According to HSEsol, a two-dimensional structure of SnGeBi₄Se₈ (space group Cm) (1-layer-thick film) (remark: doubtful) has a valence band maximum below the vacuum level of 6.01 eV.